{"compound": "corundum-type In2O3", "space_group": "R-3c", "system": "Mg on In's site", "method": "r2SCAN with HSE06 band edges", "remark": "further charges may be stable", "FWHM at 300 K of the luminescence from electron capture by a centre of charge 0 [eV]": 0.60}
{"compound": "Li₂HfF₆ (lithium hexafluorohafnate)", "space_group": "P-31m, no. 162", "system": "F interstitial", "method": "r2SCAN with HSE06 band edges", "FWHM at 300 K of the luminescence from electron capture by a centre of charge 0 [eV]": 0.99}
{"compound": "ZnS (zinc sulphide)", "space_group": "P3m1, no. 156", "system": "S vacancy, on the 1a site, fractional coordinates 0, 0, 0.34", "method": "r2SCAN with HSE06 band edges", "remark": "further charges may be stable", "emission FWHM at 300 K for hole capture in charge state +1 [eV]": 0.58}
{"compound": "SrBi₆O₄(PO₄)₄", "space_group": "P-1, no. 2", "system": "Sn at the Bi position, Wyckoff position 2i (0.19, 0.7, 0.67)", "method": "r2SCAN with HSE06 band edges", "remark": "further charges may be stable", "FWHM at 300 K of the luminescence from electron capture by a centre of charge 0 [eV]": 0.72}
{"compound": "La₂Si₂O₇ (lanthanum disilicate)", "space_group": "C2/m, no. 12", "system": "N at the O position, Wyckoff 2c, x = 0, y = 0, z = 0.5", "method": "r2SCAN with HSE06 band edges", "FWHM at 300 K of the luminescence from electron capture by a centre of charge 0 [eV]": 0.78}
{"compound": "KBi₄F₁₃", "space_group": "I-4, no. 82", "system": "Mg at the Bi position", "method": "r2SCAN with HSE06 band edges", "remark": "further charges may be stable", "FWHM at 300 K of the luminescence from electron capture by a centre of charge 0 [eV]": 0.99}
{"compound": "CuAu-ordered GaAs₀.₅P₀.₅", "space_group": "P-4m2, no. 115", "system": "Ga vacancy", "method": "r2SCAN with HSE06 band edges", "emission FWHM at 300 K for hole capture in charge state -3 [eV]": 0.23}
{"compound": "RbTi₂Br₉", "space_group": "P2/c, no. 13", "system": "vanadium at the Ti position", "method": "r2SCAN+rVV10 with HSE06 band edges", "emission FWHM at 300 K for hole capture in charge state -1 [eV]": 0.35}
{"compound": "BaIn₂O₄", "space_group": "P2₁/c, no. 14", "system": "K at the Ba position, atomic position 4e: 0.08, 0.24, 0.44", "method": "DD-RSH-CAM", "FWHM at 300 K of the luminescence from electron capture by a centre of charge 0 [eV]": 0.69}
{"compound": "Sr₂VN₃", "space_group": "C2/c, no. 15", "system": "C at the N position, atomic position 4e: 0, 0.55, 0.25", "method": "r2SCAN with HSE06 band edges", "remark": "further charges may be stable", "FWHM at 300 K of the luminescence from electron capture by a centre of charge 0 [eV]": 0.43}
{"compound": "BiSc(BO₃)₂", "space_group": "R-3, no. 148", "system": "N at the O position", "method": "r2SCAN with HSE06 band edges", "FWHM at 300 K of the luminescence from electron capture by a centre of charge 0 [eV]": 0.74}
{"compound": "B-tantala", "system": "B at the O position, site (0.11, 0.45, 0.97), multiplicity 8, Wyckoff letter f", "method": "r2SCAN with HSE06 band edges", "remark": "further charges may be stable", "emission FWHM at 300 K for hole capture in charge state 0 [eV]": 0.54}
{"compound": "BaCaTe4", "space_group": "P4/nbm", "system": "I on Te's site", "method": "r2SCAN+rVV10 with HSE06 band edges", "FWHM at 300 K of the luminescence from electron capture by a centre of charge 0 [eV]": 0.27}
{"compound": "ordered ZnTe₀.₅Se₀.₅", "space_group": "I-42d, no. 122", "system": "Se-on-Zn antisite", "method": "r2SCAN+rVV10 with HSE06 band edges", "emission FWHM at 300 K for hole capture in charge state -1 [eV]": 0.50}
{"compound": "PdGeS₃", "space_group": "C2/m, no. 12", "system": "Cr at the Pd position", "method": "r2SCAN+rVV10 with HSE06 band edges", "remark": "further charges may be stable", "FWHM at 300 K of the luminescence from electron capture by a centre of charge +1 [eV]": 0.38}
{"compound": "hexagonal delafossite YCuO₂", "system": "Y interstitial", "method": "r2SCAN with HSE06 band edges", "emission FWHM at 300 K for hole capture in charge state +1 [eV]": 0.38}
{"compound": "stannite-type copper magnesium tin sulfide", "system": "Sn-on-Mg antisite", "method": "r2SCAN with HSE06 band edges", "remark": "further charges may be stable", "emission FWHM at 300 K for hole capture in charge state 0 [eV]": 0.29}
{"compound": "MgZn3Se4", "space_group": "P-43m", "system": "Zn on Se's site", "method": "HSE06", "emission FWHM at 300 K for hole capture in charge state +1 [eV]": 0.44}
{"compound": "zincblende cadmium selenide", "space_group": "F-43m, no. 216", "system": "Se-on-Cd antisite", "method": "r2SCAN+rVV10 with HSE06 band edges", "FWHM at 300 K of the luminescence from electron capture by a centre of charge +1 [eV]": 0.37}
{"compound": "Ba₃(BO₃)As", "space_group": "P6₃/mmc, no. 194", "system": "O-on-As antisite", "method": "r2SCAN with HSE06 band edges", "emission FWHM at 300 K for hole capture in charge state 0 [eV]": 0.48}
{"compound": "KGeO(PO4)", "space_group": "Pna21", "system": "O vacancy, site 4a at 0.23 0.55 0.69", "method": "r2SCAN with HSE06 band edges", "emission FWHM at 300 K for hole capture in charge state 0 [eV]": 0.84}
{"compound": "Li₄WO₅", "space_group": "P-1, no. 2", "system": "Ta at the W position", "method": "r2SCAN with HSE06 band edges", "FWHM at 300 K of the luminescence from electron capture by a centre of charge 0 [eV]": 0.77}
{"compound": "moganite (silica)", "space_group": "C2/c, no. 15", "system": "S at the O position, site (0.11, 0.16, 0.93), multiplicity 8, Wyckoff letter f", "method": "r2SCAN with HSE06 band edges", "remark": "further charges may be stable", "FWHM at 300 K of the luminescence from electron capture by a centre of charge +1 [eV]": 0.75}
{"compound": "ordered In₀.₅Ga₁.₅O₃", "space_group": "P-1, no. 2", "system": "Ga-on-In antisite", "method": "r2SCAN with HSE06 band edges", "FWHM at 300 K of the luminescence from electron capture by a centre of charge +1 [eV]": 0.65}